Simulation summary

Formula & Space group & System & Theory & Remark & Result \\
\hline
triclinic PbSnSi$_{4}$Ge$_{6}$ & No. 1 & - & revTPSS & doubtful: it includes the strain energy of another functional's geometry & formation energy per atom 0.12 eV atom⁻¹ \\
trigonal Al$_{10}$MoNb & No. 149 & neutral vacant Al site (VAl) (site 5 of 5), calculated in a cell of 36 atoms & rev-vdW-DF2 & - & average DOS within approximately ±0.4 eV of the Fermi level 0.500 states/eV per atom \\